Calculated properties

CFeHfRu2 (P4/mmm), neutral Va_{Fe} center, periodic cell with 30 atoms
functional: r²SCAN
remark: doubtful
density of states N(E) averaged over approximately EF ± 0.4 eV: 0.449 states/eV per atom
total spin moment per cell: 9.422 μB

Y8GaSe4S3 (R-3m)
functional: PBEsol
density of states N(E) averaged over approximately EF ± 0.4 eV: 0.361 states/eV per atom
GH: 49.98 GPa
Hill-averaged Young's modulus: 125.5 GPa
second-order elastic constant C11: 149.2 GPa
second-order elastic constant C12: 43.98 GPa
second-order elastic constant C13: 63.70 GPa

Pd2CuSn (P4/mmm), neutral Pd vacancy (next to 4 Cu, 4 Pd and 4 Sn), 32-atom cell
functional: HSE06
density of states N(E) averaged over approximately EF ± 0.4 eV: 0.375 states/eV per atom

VNi6In (P4/mmm)
functional: r2SCAN+rVV10
remark: doubtful: the average over energy may be far from the value at the Fermi level itself, and can even change the other way
density of states N(E) averaged over approximately EF ± 0.4 eV: 0.633 states/eV per atom

Ge4Ir (C2/c), neutral Va_{Ir} center, periodic cell with 30 atoms
functional: HISS
remark: doubtful: the cells may differ in a second way, such as a distortion that only some of them made, so their differences needn't come from the stated change
density of states N(E) averaged over approximately EF ± 0.4 eV: 0.225 states/eV per atom

Cu2RuTa (I4/mmm), Ni_{Ru} center, substitution level 1/9
functional: r²SCAN
density of states N(E) averaged over approximately EF ± 0.4 eV: 0.364 states/eV per atom

RuSiU (Pnma), Lu_{U} center, substitution level 1/8
functional: PBEsol
remark: doubtful: the cells may be in different spin or electronic states, so their differences needn't come from the stated change
density of states N(E) averaged over approximately EF ± 0.4 eV: 1.356 states/eV per atom

L12 Ni3Fe (Pm-3m), Al substituting for Ni, 1 in 24
functional: PBEsol
density of states N(E) averaged over approximately EF ± 0.4 eV: 0.919 states/eV per atom
spin polarization near EF: -60.89 %
maximum site-projected spin moment: 2.873 μB

Cr3SiZr2 (P63/mmc)
functional: r²SCAN
density of states N(E) averaged over approximately EF ± 0.4 eV: 0.873 states/eV per atom

Ge3Mo4V (C2/c), neutral Va_{Ge} center (next to 2 Ge and 8 Mo), periodic cell with 32 atoms
functional: r2SCAN+SOC
density of states N(E) averaged over approximately EF ± 0.4 eV: 0.654 states/eV per atom

BiIn2Ni8 (P4/mmm), Au_{Ni} center (site 2 of 3), substitution level 1/32
functional: optPBE-vdW
density of states N(E) averaged over approximately EF ± 0.4 eV: 0.963 states/eV per atom

BCCoLa (P4/nmm), neutral B_{C} center, periodic cell with 32 atoms
functional: PBEsol
density of states N(E) averaged over approximately EF ± 0.4 eV: 0.715 states/eV per atom
total spin moment per cell: 0.000 μB
maximum site-projected spin moment: 0.000 μB

Mo3STe7Ti (Pm), neutral Mo_{Te} center (site 4 of 7), periodic cell with 24 atoms
functional: r2SCAN+rVV10
density of states N(E) averaged over approximately EF ± 0.4 eV: 0.520 states/eV per atom

HfPtNi4 (F-43m)
functional: rMS-RPBEl
density of states N(E) averaged over approximately EF ± 0.4 eV: 0.990 states/eV per atom

NiPdSi4Ti2 (Pm), Zr_{Ti} center (7-fold site), substitution level 1/8
functional: HSE06
density of states N(E) averaged over approximately EF ± 0.4 eV: 0.296 states/eV per atom

BaBi3Pd2 (R-3m)
functional: vdW-DF2
density of states N(E) averaged over approximately EF ± 0.4 eV: 0.409 states/eV per atom